compound	space group	theory	result
cubic CaScAgSn	F$\bar{4}$3m	r2SCAN meta-GGA	per-atom electron population of the occupied Sn(5p) states 3.8; Sn 5p-band center vs. E$_{F}$ (occupied states) -2.50 eV
Mn2NiCuSb2	R3m	r2SCAN meta-GGA	R at λ = 450 nm 51 %; R at λ = 550 nm 42 %; R at λ = 633 nm 37 %; R at λ = 650 nm 37 %
Y8AgGe3Te4	R-3m	r2SCAN+rVV10	unscreened free-carrier plasma energy ħω_p 2.08 eV; lowest principal unscreened plasma frequency 1.97 eV; lowest plasmon energy 14.93 eV; fraction of incident sunlight absorbed by an opaque specimen 61 %; visible light transmittance of a 10 nm film 40 %; width of the hyperbolic region 0.00 eV
monoclinic KLaCdO$_{3}$	P2$_{1}$/m	r2SCAN meta-GGA	average QTAIM atomic volume of K 17.6 Å³; average QTAIM atomic volume of La 18.6 Å³; average QTAIM atomic volume of Cd 15.8 Å³; average QTAIM atomic volume of O 14.8 Å³
monoclinic AgZn$_{8}$	C2/m	r2SCAN meta-GGA	46 component of the elastic stiffness tensor in Voigt notation -8.1 GPa
triclinic C$_{18}$H$_{21}$N	P$\bar{1}$	r2SCAN+rVV10	splitting of the top two valence bands 0.11 eV
Cs4Zr3Se14	C2/c	r2SCAN+rVV10	density of states effective mass for electrons 5.4 m_0; electron effective density of states (Nc) at room temperature 3.1e+20 cm^-3; E$_{CB2}$ − E$_{CB1}$ 0.08 eV; hole mass 1.6 m_0; hole DOS mass m$_{dh}$ 1.9 m_0; effective density of states in the valence band at room temperature 6.7e+19 cm^-3
rhombohedral Sr$_{3}$(AsO$_{4}$)$_{2}$	R$\bar{3}$m	r2SCAN meta-GGA	splitting of the top two valence bands 0.00 eV
monoclinic KNaBeF$_{4}$	P2$_{1}$/m	r2SCAN meta-GGA	average QTAIM atomic volume of K 18.4 Å³; average QTAIM atomic volume of Na 8.2 Å³; average QTAIM atomic volume of Be 1.3 Å³; average QTAIM atomic volume of F 15.4 Å³
monoclinic In$_{3}$SnBi$_{4}$	C2/m	r2SCAN+rVV10	shortest In–Bi bond length 3.08 Å; shortest In–Sn bond length 3.20 Å
orthorhombic Zr$_{4}$CO	Pnc2	r2SCAN meta-GGA	Zr-4d N(E$_{F}$) per eV per Zr atom 0.81; C-2p N(E$_{F}$) per eV per C atom 0.19; O-2p N(E$_{F}$) per eV per O atom 0.074
CaGeTe2	P4/mmm	r2SCAN+rVV10	distance to the convex hull 82 meV/atom; energy of cohesion 3.74 eV per atom; D$_{calc}$ 5.20 g cm⁻³; SOC-corrected formation energy -0.908 eV per atom